Computed values

1. amorphous SiO2 with 4.1 OH per nm², reaction iPrOH → OiPr* + H* (by O-H scission, opening one of the surface's Si-O bonds; iPrOH = isopropanol), 1.45 nm² cell, gas at 10 Pa: transition-state theory on ωB97M-V//r2SCAN+rVV10 (remark: r2SCAN+rVV10 missed its lab check on sticking probabilities; a higher saddle may lie on the way; a lower path may exist; one patch of a glass that a learned potential made; the slab has a lower form; with estimated vibrations) Arrhenius activation energy Ea with the adsorbed state as initial state, T = 250 °C 1.39 eV, lg(k/s⁻¹) for the reaction starting from the adsorbed state, 250 °C -0.4, lg(k_rev/s⁻¹), T = 250 °C 1.0, log10 of the forward rate per site in s⁻¹ at 250 °C, ignoring the reverse reaction -3.9
2. amorphous Si3N4 with 4.3×10¹⁴ cm⁻² NH2 and 4.3×10¹⁴ cm⁻² NH, reaction N-H* + HfCpCl3 → N-Hf(C5H5)Cl2* + HCl (HfCpCl3 = trichloro(cyclopentadienyl)hafnium) at a full inhibitor layer of acetylacetone (enol) (bound by Hacac + NH2* → C5H7O2* + NH3; 3.4 per nm²), less one molecule per cell,, 1.16 nm² cell, gas at 10 Pa: transition-state theory on r2SCAN+rVV10 (remark: not checked against measurements; from a constrained structure, not a true saddle; its edge-sharing tetrahedra may be unusually reactive; one patch of a glass that a learned potential made; the slab has a lower form; with estimated vibrations) Arrhenius activation energy Ea with the adsorbed state as initial state, T = 250 °C 2.23 eV, log10 of the prefactor of the reaction from the adsorbed state in s⁻¹ at 250 °C 13.1, lg(k/s⁻¹) for the reaction starting from the adsorbed state, 250 °C -8.4, log10 of the reactive uptake coefficient at 250 °C -19.3